cubic HfN [Fm-3m, cubic], freestanding 0.9-nm-thick (100)-oriented thin film, 4-layer slab at 300 K, current in the [001] direction / PBEsol + non-self-consistent spin-orbit coupling on rescaled r2SCAN geometries (remark: not checked against measurements) / Sharvin conductance per unit width with E_F shifted by -0.2 eV 9.49 G₀/nm / Sharvin conductance per unit width with E_F shifted by -0.1 eV 10.3 G₀/nm / Sharvin conductance per unit width with E_F shifted by +0.1 eV 11.5 G₀/nm / Sharvin conductance per unit width with E_F shifted by +0.2 eV 12.5 G₀/nm
pristine Co(0001), surface Co atom (bonded to 9 Co, and to Cl of the adsorbate; level with the adsorbate-free surface's top heavy atom; one of 8 alike) beside reacted InCl3 (split into In (on Co) and 3 × Cl (on Co)), surface coverage 1.19 nm⁻² / r2SCAN ΔSCF on r2SCAN+rVV10 geometries (remark: its lab check passed, but had no case like this; its calibration, in a metal, may not carry over; other products may be lower; about the mean of a spin-split line) / Co 2p3/2 binding energy (referenced to the Fermi level, calibrated to one measured line) 778.29 eV
O vacancy with added H near the interface of HfO2/SiO2 on Si(001) (model 2), d = 2.6 Å from interface 1 (upper Si(001)/a-SiO2 interface) into amorphous SiO2 / HSE06 (remark: one site in one model) / net spin moment of the cell at charge -1 0.00 μ_B / nearest-neighbor distance of the H atom, to Si, charge state -1 1.467 Å / IAO charge of the H atom, charge state -1 -0.18 e
rhombohedral Sb2Te3, Pt(i) / DD-RSH-CAM (remark: a lower state may be missing; a further charge may be stable; this method missed its lab check) / stable dopant charge state q (the only one) 0.00 e